Compound & System & Method & Remark & Result \\
\hline
native molybdenum oxide, modeled as amorphous MoO3 with 4.1 OH groups per nm², compared with amorphous SiO2 with 4.1 OH groups per nm² & initial uptake of Mo(C6H6)2 with no inhibitor, precursor at 10 Pa & transition-state theory on optB88-vdW//r2SCAN+rVV10 (no better than guessing on published processes) & r2SCAN+rVV10 missed its lab check on sticking probabilities; first steps on ideal surfaces, not a film's selectivity; one patch of a glass that a learned potential made; the limits are for a further step that takes 1 s or no time; the slab has a lower form; this approach missed its lab check on selectivity; uptake on SiO2 may be too low; uptake on oxidised Mo may be too high & lower limit of log10 of the uptake rate on oxidised Mo over that on SiO2 at 150 °C 0.0; lower limit of log10 of the uptake rate on oxidised Mo over that on SiO2 at 250 °C 0.5; lower limit of log10 of the uptake rate on oxidised Mo over that on SiO2 at 350 °C 1.0; log10 of the oxidized-Mo/SiO2 uptake rate ratio, upper limit, at 150 °C 3.4; log10 of the oxidized-Mo/SiO2 uptake rate ratio, upper limit, at 250 °C 6.2; log10 of the oxidized-Mo/SiO2 uptake rate ratio, upper limit, at 350 °C 8.1 \\
amorphous MoO3 slab with a surface OH density of 4.1 per nm², modeling the native oxide on molybdenum & reaction [C5H4N]H* + HfCl4 → [C5H4N]HfCl3* + HCl at a full inhibitor layer of pyridine (bound by pyridine → C5H4N* + H*; 2.0 per nm²), 1.46 nm² cell, gas at 10 Pa & transition-state theory on rev-vdW-DF2//r2SCAN+rVV10 & not checked against measurements; a structure isn't fully relaxed; from a constrained structure, not a true saddle; its electronic state is in doubt; one patch of a glass that a learned potential made; with estimated vibrations & log10 of the site-normalized net reaction rate in s⁻¹ at 150 °C, with competing channels neglected -9.7; log10 of the site-normalized net reaction rate in s⁻¹ at 250 °C, with competing channels neglected -5.2; log10 of the site-normalized net reaction rate in s⁻¹ at 350 °C, with competing channels neglected -2.3 \\
product state of O-H* + RuCp2 → O-Ru(C5H5)* + CpH on amorphous Ta2O5 with 4.7 OH per nm² & reaction Ru(C5H5)* + H2 → RuH(C5H5)* + H* (with that H on an atom that held the fragment), 1.27 nm² cell, gas at 10 Pa & transition-state theory on r2SCAN+rVV10 & not checked against measurements; a bond of the adsorbed molecule is much longer than in the gas; one patch of a glass that a learned potential made; the adsorbed and transition states count from slightly different forms of the surface; the slab has a lower form & Arrhenius activation energy of the reaction from the adsorbed state at 250 °C 1.19 eV; log10 of the frequency factor for reaction of the adsorbed molecule in s⁻¹ at 250 °C 13.0; log10 of the surface reaction rate constant relative to the adsorbed state, k in s⁻¹, T = 250 °C 1.5; log10 of the forward turnover frequency in s⁻¹ at 250 °C, neglecting the reverse reaction -4.7 \\
Cu2O(100) with 5.6 bridging OH per nm² (a model of copper's native oxide) & reaction butanal → butanal* (bound by its C and its O, with one of the surface's OH pulled off it and onto the C), 1.43 nm² cell, gas at 10 Pa & transition-state theory on r2SCAN+rVV10 & this method missed its lab check on sticking probabilities; the product can fall back, so it assumes a further step that takes 1 s & log10 of the site-normalized net reaction rate in s⁻¹ at 150 °C, with competing channels neglected -4.5; log10 of the site-normalized net reaction rate in s⁻¹ at 250 °C, with competing channels neglected -6.4; log10 of the site-normalized net reaction rate in s⁻¹ at 350 °C, with competing channels neglected -7.7; log10 of the site-normalized net reaction rate in s⁻¹ at 450 °C, with competing channels neglected -8.6 \\